Computed values

[r2SCAN on HSE06 geometries] Si, cobalt interstitial complexed with a substitutional gallium atom, charge 0, spin 1, about C3v symmetry, nucleus: Si with 4 Si at 2.35 to 2.36 Å, 4.49 Å from the atom with the most spin, mean of 6 alike: net spin on the atom (in its Voronoi cell) = 0.010 electrons
[hybrid DFT (HSE06)] wurtzite AlN (P63mc), Pd on Al's site, charge +1, spin 1, about C3v symmetry, nucleus: Pd with 4 N at 2.00 to 2.05 Å, part of the defect and with the most spin: net spin on the atom (in its Voronoi cell) = 0.792 electrons, net s spin on the atom (in its PAW sphere) = -0.004 electrons, net p spin on the atom (in its PAW sphere) = 0.048 electrons, net d spin on the atom (in its PAW sphere) = 0.671 electrons, net f spin on the atom (in its PAW sphere) = 0.001 electrons
[hybrid DFT (HSE06)] monoclinic HfO2, oxygen vacancy defect complexed with tungsten replacing hafnium, charge 0, spin 1, on the O site with 4 Hf at a mean 2.20 Å, about C1 symmetry, nucleus: W with 6 O at 2.06 to 2.19 Å, part of the defect and with the most spin: net spin on the atom (in its Voronoi cell) = 1.611 electrons, net s spin on the atom (in its PAW sphere) = 0.091 electrons, net p spin on the atom (in its PAW sphere) = 0.006 electrons, net d spin on the atom (in its PAW sphere) = 1.453 electrons, net f spin on the atom (in its PAW sphere) = 0.001 electrons
[r2SCAN on HSE06 geometries] alpha-Al2O3, zirconium replacing aluminum complexed with hafnium replacing aluminum, charge +1, spin 1/2, about C3 symmetry, nucleus: O with 3 Al at 1.85 to 2.01 Å and 1 Hf at 2.00 Å, 4.04 Å from the atom with the most spin, mean of 3 alike: net spin on the atom (in its Voronoi cell) = 0.015 electrons
[hybrid DFT (HSE06)] α-quartz SiO2 (P3221), Al on Si's site next to Ga on Si's site, charge -1, spin 1/2, about C1 symmetry, nucleus: Si with 4 O at 1.58 to 1.63 Å, 3.67 Å from the atom with the most spin: net spin on the atom (in its Voronoi cell) = 0.000 electrons
[r2SCAN on HSE06 geometries] ZrHfO4 (#7), oxygen vacancy defect complexed with tantalum replacing hafnium, polar orthorhombic phase, Hf and Zr in alternate (001) planes, charge 0, spin 1/2, on the O site with 2 Hf and 2 Zr at a mean 2.19 Å, about C1 symmetry, nucleus: Zr with 6 O at 2.07 to 2.36 Å, 3.27 Å from the atom with the most spin: net spin on the atom (in its Voronoi cell) = 0.072 electrons
[DD-PBE0 on HSE06 geometries] hafnon (HfSiO4), silicon vacancy defect complexed with phosphorus replacing silicon, charge 0, spin 1/2, about C1 symmetry, nucleus: Hf with 8 O at 1.94 to 2.39 Å, 4.29 Å from the atom with the most spin: net spin on the atom (in its Voronoi cell) = 0.002 electrons
[PBEsol on HSE06 geometries] hexagonal La2O3 (P-3m1), Y on La's site next to Zr on La's site, charge 0, spin 1/2, about Cs symmetry, nucleus: Y with 6 O at 2.25 to 2.41 Å, part of the defect, 3.95 Å from the atom with the most spin (remark: this charge is never the stable one): net spin on the atom (in its Voronoi cell) = 0.005 electrons
[DD-PBE0 on HSE06 geometries] Ge, oxygen interstitial complexed with a substitutional nitrogen atom, at the measured lattice, charge 0, spin 1/2, about C1 symmetry, nucleus: Ge with 4 Ge at 2.45 Å, 6.17 Å from the atom with the most spin: net spin on the atom (in its Voronoi cell) = 0.020 electrons
[DD-PBE0 on HSE06 geometries] Si2N2O (Cmc21), vanadium (V, which isn't a vacancy) on Si's site, charge -2, spin 3/2, about C1 symmetry, nucleus: Si with 1 O at 1.63 Å and 3 N at 1.63 to 1.75 Å, 3.06 Å from the atom with the most spin: net spin on the atom (in its Voronoi cell) = 0.014 electrons
[PBEsol on HSE06 geometries] rutile SnO2 (P42/mnm), Ga on Sn's site next to interstitial H, charge +1, spin 1/2, about C1 symmetry, nucleus: Sn with 6 O at 2.02 to 2.18 Å, 2.18 Å from the atom with the most spin: net spin on the atom (in its Voronoi cell) = -0.005 electrons
[DD-PBE0 on HSE06 geometries] 4H-SiC, fluorine replacing carbon complexed with a carbon antisite on the silicon site, 4H polytype, charge +2, spin 1/2, on the hexagonal site of Si and the quasi-cubic site of C, about Cs symmetry, nucleus: Si with 4 C at 1.89 to 1.97 Å, 3.16 Å from the atom with the most spin: net spin on the atom (in its Voronoi cell) = 0.035 electrons
[DD-PBE0 on HSE06 geometries] monoclinic ZrO2, nickel replacing zirconium, charge -2, spin 1, about C1 symmetry, nucleus: Ni with 5 O at 1.98 to 2.27 Å, part of the defect and with the most spin: net spin on the atom (in its Voronoi cell) = 1.745 electrons
[hybrid DFT (HSE06)] hexagonal GeO2, phosphorus replacing germanium complexed with aluminum replacing germanium, charge +1, spin 1/2, about C1 symmetry, nucleus: Al with 4 O at 1.69 to 1.85 Å, part of the defect, 1.85 Å from the atom with the most spin (remark: HSE06, which gave the structure, may spread the hole too far): net spin on the atom (in its Voronoi cell) = -0.013 electrons, net s spin on the atom (in its PAW sphere) = -0.003 electrons, net p spin on the atom (in its PAW sphere) = -0.007 electrons, net d spin on the atom (in its PAW sphere) = -0.003 electrons
[r2SCAN on HSE06 geometries] GaP, platinum replacing gallium, charge +1, spin 1, about Cs symmetry, nucleus: P with 4 Ga at 2.36 to 2.37 Å, 5.93 Å from the atom with the most spin, mean of 3 alike (remark: the ground state is unsure): net spin on the atom (in its Voronoi cell) = 0.027 electrons
[PBEsol on HSE06 geometries] GaN, iridium replacing gallium, charge -1, spin 3/2, about C3v symmetry, nucleus: Ir with 4 N at 2.11 to 2.14 Å, part of the defect and with the most spin: net spin on the atom (in its Voronoi cell) = 1.776 electrons
[hybrid DFT (HSE06)] ZrSiO4 (#141), oxygen vacancy defect complexed with fluorine replacing oxygen, charge -2, spin 1/2, about Cs symmetry, nucleus: Zr with 6 O at 2.11 to 2.33 Å and 1 F at 2.26 Å, 3.38 Å from the atom with the most spin: net spin on the atom (in its Voronoi cell) = 0.021 electrons, net d spin on the atom (in its PAW sphere) = 0.012 electrons
[DD-PBE0 on HSE06 geometries] bixbyite In2O3 (Ia-3), Be on In's site, charge +1, spin 1, on the In site with 6 O at a mean 2.19 Å, about C1 symmetry, nucleus: In with 6 O at 2.14 to 2.32 Å, 2.24 Å from the atom with the most spin (remark: a lower, rearranged state exists): net spin on the atom (in its Voronoi cell) = -0.005 electrons
[PBEsol on HSE06 geometries] cubic Y2O3 (#206), yttrium–oxygen divacancy, charge -2, spin 1/2, on the Y site with 6 O at a mean 2.28 Å, about C1 symmetry, nucleus: Y with 5 O at 2.20 to 2.35 Å, with the most spin: net spin on the atom (in its Voronoi cell) = 0.271 electrons
[PBEsol on HSE06 geometries] GaAs, platinum interstitial, charge +1, spin 1/2, about C1 symmetry, nucleus: Ga with 3 As at 2.40 to 2.57 Å and 1 Pt at 2.43 Å, 3.0 Å from the atom with the most spin: net spin on the atom (in its Voronoi cell) = 0.019 electrons